Simulation summary

Within DFT-r2SCAN, a (100)-oriented YRh2As2 surface (space group P4/nmm) (6.2 Å thin film) is found to have a theoretical band gap of 0.00 eV.

a (110)-oriented RhPd5 surface (space group P4/mmm) (7.7 Å thin film) was studied in TASK (remark: doubtful), where its N(E) within ~0.2 eV of E_F equals 1.879 states/eV per atom.

Within PET-MAD-S 1.6 (machine-learned potential), the (110) surface of Zr2Cu (space group I4/mmm) (4.5 Å film) is found to have a surface energy per unit area of 1.79 J/m^2.

Within vdW-DF-C09, Cu4Zn2Si2TeSe7 (space group Cc) (middle pair) is found to have a theoretical largest energy gap near the Fermi level of 0.707 eV and a theoretical occupied-unoccupied gap of 0.707 eV.

Within PBEsol+DMFT, a (100)-oriented HfFeP surface (space group Pnma) (9.3 Å thin film) is found to have a maximum dynamically screened moment of a d shell in the paramagnetic state of 0.262 μB, a maximum short-time (τ = 0) d-shell moment of 1.732 μB and a quasiparticle mass renormalisation of 1.225.

Within DFT (LDA), a (11-20) surface slab of ordered Sc2In0.5Al0.5 (ca. 7 Å thick, outermost aluminum exchanged for cadmium) is found to have a N(E) within ~0.2 eV of E_F of 1.598 states/eV per atom.

Within PET-OMat-S (machine-learned potential), the (100) surface of lanthanum vanadite (LaVO3) (space group Pnma) (11.0 Å thin film) (remark: not the ground state) is found to have a surface energy per unit area of 1.10 J/m^2.

Ir substituting for Co (13-fold site) in Fe7Co5Pd2 (space group P4/mmm) (20% Ir) was studied in DFT-r2SCAN, where its N(E) within ~0.4 eV of E_F equals 0.571 states/eV per atom, its electron spin polarization in an energy window around E_F equals -43.29 %, its total spin magnetic moment of the cell equals 29.36 μB and its max. atomic spin moment m_s equals 3.209 μB.

A neutral Se interstitial in Cd5ZnSe6 (space group P3m1) (36-atom cell, from the pure elements) was studied in PET-MAD-S 1.6 (machine-learned potential), where its energy of formation equals 0.92 eV.

Within vdW-DF2, Ag substituting for Ru in Ru2CoAl3 (space group P-3m1) (1 in 12) (remark: doubtful: it includes the strain energy of another functional's geometry) is found to have a substitution energy of 1.08 eV.

ordered Hf3.5Zr0.5C2SO (space group Pm) was studied in OFR2 (remark: doubtful: it includes the strain energy of another functional's geometry), where its Zr4C2SO–Hf4C2SO mixing energy (R-3m endmembers as reference) equals -3.099 meV per atom.

Within DFT-PBEsol, a (001)-oriented AuAg surface (space group Pmma) (5.0 Å thin film) is found to have a N(E) within ~0.2 eV of E_F of 0.249 states/eV per atom.

The (001) surface of KGeTe3 (space group P-1) (13.0 Å film) was studied in r²SCAN+rVV10, where its conduction band minimum below the vacuum level equals 3.15 eV.

Within DFT-r2SCAN, Ti5Ru4Zn (space group P4/mmm) is found to have a volume of 14.6 Å³/atom.

ordered W0.5Mo0.5STe (space group P2/m) was studied in rVV10 (remark: doubtful: the gap is so narrow that the bands may be inverted), where its directionally averaged hole effective mass (harmonic mean) equals 0.773 m_e.

The neutral Y_Hf defect in YHfGe (space group P4/nmm) (periodic cell with 24 atoms) was studied in optB86b-vdW, where its N(E) within ~0.4 eV of E_F equals 0.819 states/eV per atom.

Ce4CuPt3In2 (space group Amm2) was studied in DFT-HSE06 (remark: doubtful: the average over energy may be far from the value at the Fermi level itself, and can even change the other way), where its N(E) within ~0.4 eV of E_F equals 1.075 states/eV per atom.

a (010)-oriented Ag6ZnGa5 surface (space group C2/m) (13.1 Å thin film) was studied in r²SCAN+SOC (remark: doubtful: it includes the strain energy of another functional's geometry), where its surface energy per unit area equals 0.73 J/m^2.

Within DFT-PBEsol, a (010) surface slab of Hf3Pd2NiGaAl2 (~12 Å thick ({10-10} of the parent hexagonal lattice)) is found to have an electron work function of 4.14 eV.

Within DFT-PBEsol, SrRh2Zn2 (space group Fmmm) is found to have a N(E) within ~0.4 eV of E_F of 0.609 states/eV per atom.

a (010)-oriented V2Ti2O7 surface (space group P-1) (5.0 Å thin film) was studied in DFT-HSE06, where its max. atomic spin moment m_s equals 1.560 μB.

The Ag_Rh defect in La2Rh3Au (space group R-3m) (on 1 of 12 sublattice sites) was studied in DFT-r2SCAN, where its unit-cell parameter a equals 5.568 Å, its lattice constant c equals 13.23 Å, its doped-site bond distance d_avg, averaged over the 6 nearest neighbours equals 2.778 Å and its ΔV/V (per-atom volumes) equals 1.185 %.

Within WC, a (101)-oriented CaCo2Sn2 surface (space group I4/mmm) (3.9 Å thin film) is found to have a N(E) within ~0.2 eV of E_F of 1.144 states/eV per atom, an electron spin polarization in an energy window around E_F of -33.57 % and a max. atomic spin moment m_s of 1.233 μB.

The neutral Cu_Zn defect (site 1 of 3) in TaCu4Zn5 (space group P4/mmm) (periodic cell with 40 atoms) was studied in DFT-r2SCAN, where its average outward movement of the atoms coordinating the defect site equals -0.024 Å and its greatest distance moved by any host atom equals 0.027 Å.